| Compound | Space group | Case | Functional | Calculated band gap [eV] |
|---|---|---|---|---|
| CdHg$_{5}$Te$_{6}$ | P31m | - | CAM-B3LYP | 2.43 |
| KRhF$_{6}$ | R-3m | (11-20)-oriented surface, 3.8 Å thick layer | HSE06 | 1.99 |